First-principles data

DFT (r2SCAN) run on TiV2 (#194) finished: average net Bader charge per Ti atom = 1.08 e, average net Bader charge per V atom = -0.54 e
DFT (r2SCAN) run on CaCuP4O12 (#15) finished: inverse volume compressibility = 29.7 GPa
DFT (r2SCAN) run on CuNiCoS4 (#74) finished: heat of formation = -0.49 eV per atom
DFT (r2SCAN) run on Sc4Ni5Al (#123) finished: L* value = 69, CIE 1976 a* coordinate = 3, color parameter b* = 1, CIELAB chroma C* = 4